Calculated properties

EV93 predicts that a Rh₅Zn(1 0 1) slab [P4/mmm] (13.1-Å-thick slab) has a vacuum work function of 4.01 eV. EAM (force field) predicts that Ag₃AuAl₂ [Amm2] has a highest Γ-point phonon frequency of the simulation cell of 233.4 cm-1 and a mixing energy relative to Au₂Al and Ag₂Al in the I4/mmm structure of -0.958 meV atom⁻¹. r2SCAN+D3(BJ)-ATM predicts that Zr6PtPd [I4/mmm] has a D(E) averaged from about 0.2 eV below to about 0.2 eV above E_F of 0.754 states/eV per atom. MS2 predicts that zincblende GaBi has a D(E) averaged from about 0.4 eV below to about 0.4 eV above E_F of 0.118 states/eV per atom. DFT-r2SCAN gives Au substituting for Pt in NbPt2 [Immm] (1 in 18) a unit cell dimension a of 2.811 Å, a lattice constant b of 3.981 Å, a c of 8.517 Å, an average distance from the dopant site to its 12 nearest neighbors of 2.843 Å and a change in average atomic volume of 0.440 %. r2SCAN+D3(BJ) gives a neutral missing S atom (site 2 of 6) in HfSn₃S₆Se₂ [P3m1] (supercell of 36 atoms) an average outward movement of the atoms coordinating the defect site of 0.068 Å and a displacement d_max of the most displaced host atom of 0.619 Å. TM predicts that Al₂Te₅ [Cmc2₁] (remark: doubtful: it includes the strain energy of another functional's geometry) has a formation energy of -0.30 eV per atom. SevenNet-0 (machine-learned potential) predicts that a VMo₈(1 1 0) slab [I4/mmm] (13.2-Å-thick slab) has a γ_surf of 2.45 J/m2. EAM (force field) gives CoPdNi4 [Cmmm] a bulk modulus B_0 of 169 GPa. PET-OMat-S (machine-learned potential) predicts that Ti₉AlGa₅ [Cm] has a formation energy of -0.35 eV per atom. DFT-HSE06 predicts that substitutional Sn on the Ga site in a sheet of GaAlSe₃ (1-in-6 replacement) has a CBM depth below vacuum of 5.30 eV. DFT (LDA) predicts that the (100) surface of Ir8Ni [I4/mmm] (8.1 Å film) has a computed energy gap of 0.00 eV. rev-vdW-DF2 predicts that substitutional Cu on the Hf site (6-fold site) in Hf₃Si₂ [P4/mbm] (1-in-18 replacement) has a D(E) averaged from about 0.4 eV below to about 0.4 eV above E_F of 0.590 states/eV per atom. DFT-r2SCAN gives substitutional Mn on the Ni site (8-fold site) in Y₂Ni₃TiGe₄ [P4̄m2] (1-in-12 replacement) a D(E) averaged from about 0.4 eV below to about 0.4 eV above E_F of 0.492 states/eV per atom. DFT-PBEsol predicts that MnNi₁₄Sn [P4/mmm] has a unit cell dimension a of 5.007 Å and a c of 7.029 Å. DFT-PBEsol gives Mg₃BeC₂ [Pn3̄m] (remark: doubtful) an average high-frequency dielectric constant of 8.870 and a zero-frequency electronic refractive index (directional average) of 2.978. r2SCAN+SOC gives Bi substituting for Sn in Ca4SnP [P4/mmm] (1 in 4) a D(E) averaged from about 0.4 eV below to about 0.4 eV above E_F of 0.371 states/eV per atom. DFT-HSE06 predicts that BaB₂PbO₆ [R3̄] has a computed largest gap near E_F of 3.696 eV and a computed E_gap (HOMO-LUMO) of 3.696 eV. DFT-r2SCAN gives substitutional As on the O site (next to 1 Cu) in a sheet of Sn₃CuO₄ (12.5% As doping) a thickness between the outermost atoms of 2.590 Å, a mean shortest interatomic distance from the doping site of 2.270 Å and a ΔA_atom/A_atom of 6.338 %. DFT (LDA) predicts that Ta₂W₂Se₇Te [Pm] has a D(E) averaged from about 0.4 eV below to about 0.4 eV above E_F of 0.495 states/eV per atom. DFT-HSE06 predicts that a Sr₃Cu₂Ga₇(1 0 0) slab [C2/m] (13.7-Å-thick slab) has a vacuum work function of 3.05 eV. DFT-PBEsol gives CuAg₃Nb₄O₁₂ [P1] a mixing energy relative to CuNbO₃ and AgNbO₃ in the P21/c structure of 14.81 meV atom⁻¹. vdW-DF2 predicts that Sc₅SiSe₄S [C2/m] has a D(E) averaged from about 0.4 eV below to about 0.4 eV above E_F of 0.271 states/eV per atom. optB88-vdW gives a Mg₈ScPt₆(101̄1) slab [R3̄] (12.3-Å-thick slab) a computed energy gap of 0.00 eV.